DFT results

vdW-DF-C09 run on cubic MgFe₃C in Pm3̄m finished: density of electronic states g(E) within roughly 0.4 eV on either side of the Fermi level = 0.858 states/eV per atom, spin polarization near the Fermi level = -50.41 %, highest spin moment of any atom = 1.381 Bohr magnetons
GGA-PBEsol run on orthorhombic CrNi₅ in Amm2 finished: formation energy per atom = 0.0 eV/atom
HSE06 run on tetragonal Sc₂ZrGa₉ in P4/mmm finished: density of electronic states g(E) within roughly 0.4 eV on either side of the Fermi level = 0.310 states/eV per atom
GGA-PBEsol run on monoclinic NbSnPb in Cc finished: calculated band gap = 0.0 eV
HSE06 run on rhombohedral Sc₂Ir₃Sn₂ in R3m, neutral antisite Sc on the Sn sublattice (Sc_Sn) (7-fold site), 28-atom cell finished: density of electronic states g(E) within roughly 0.4 eV on either side of the Fermi level = 0.314 states/eV per atom
GGA-PBEsol run on cubic Cr₄SnS₈(001) in F4̄3m, 10.0 Å film finished: γ_surf = 0.3 J/m^2
r²SCAN+rVV10 run on paratellurite (TeO₂), Fe at the Te position (Fe_Te), 1 in 16 finished: substitution energy = 0.4 eV
GGA-PBEsol run on orthorhombic ScRh₄Ga₃ in Pmmm, neutral C in an interstitial position (Cᵢ), 32-atom cell, from the pure elements finished: formation energy E_f = 3.5 eV
GGA-PBEsol run on orthorhombic Sr₂MgPd₃Ge₄ in C222, Ba at the Sr position (Ba_Sr), 1 in 6 finished: substitution energy = 0.2 eV
r²SCAN+SOC run on Zr2NiSi3 in Fmmm finished: density of electronic states g(E) within roughly 0.4 eV on either side of the Fermi level = 0.260 states/eV per atom
GGA-PBEsol run on Co8Ga in I4/mmm, Zn substituting for Co (next to 11 Co and 1 Ga), 4.17% Zn finished: density of electronic states g(E) within roughly 0.4 eV on either side of the Fermi level = 1.074 states/eV per atom, spin polarization near the Fermi level = -53.64 %, net spin magnetization integrated over the cell = 33.18 Bohr magnetons, highest spin moment of any atom = 1.530 Bohr magnetons
LDA run on V5Co in Cmmm, (010) surface, 6.1 Å film finished: density of electronic states g(E) within roughly 0.2 eV on either side of the Fermi level = 1.567 states/eV per atom
GGA-PBEsol run on NbWMo2Si8 in I4/mmm, neutral Nb-on-Mo antisite, 24-atom cell, from the pure elements finished: formation energy E_f = 0.2 eV
rMS-RPBEl run on cubic Co₄B₆O₁₃ in I4̄3m, Bi at the Co position (Bi_Co), 1 in 8 (remark: not the ground state) finished: net spin magnetization integrated over the cell = 20 Bohr magnetons, highest spin moment of any atom = 2.658 Bohr magnetons
r²SCAN run on ThSe, (110)-oriented film, about 10 Å thick, with La for the outermost Th finished: calculated band gap = 0.0 eV
HSE06 run on Co7Ga3 in C2/m, (110) surface, 7.6 Å film (remark: doubtful) finished: work function = 4.2 eV
HSE06 run on tetragonal V₅GaGe₂(101) in I4/mcm, 8.5 Å film finished: calculated band gap = 0.0 eV
r²SCAN run on tetragonal RbAlO₂(110) in I4̄2d, 15.8 Å film finished: calculated band gap = 3.6 eV
HSE06 run on Au2BrI, S substituting for I in a sheet, 1 in 9 (remark: doubtful) finished: CBM depth below vacuum = 4.8 eV
LDA run on hexagonal YPtP in P6̄m2, Sc at the Y position (Sc_Y), 1 in 12 finished: density of electronic states g(E) within roughly 0.4 eV on either side of the Fermi level = 0.401 states/eV per atom
HSE06 run on cubic LaYCu₂(110) in Fm3̄m, 7.5 Å film finished: calculated band gap = 0.0 eV
r²SCAN run on orthorhombic Ti₃Zn₂Ga(100) in Cmmm, 5.9 Å film finished: work function = 4.0 eV
HISS run on orthorhombic Hf₃Co₄Ge₄ in Immm, neutral C in an interstitial position (Cᵢ), 33-atom cell finished: density of electronic states g(E) within roughly 0.4 eV on either side of the Fermi level = 0.317 states/eV per atom
r²SCAN+rVV10 run on hexagonal CoIn(101̄0) in P6/mmm, 10.4 Å film finished: density of electronic states g(E) within roughly 0.2 eV on either side of the Fermi level = 0.435 states/eV per atom, highest spin moment of any atom = 1.864 Bohr magnetons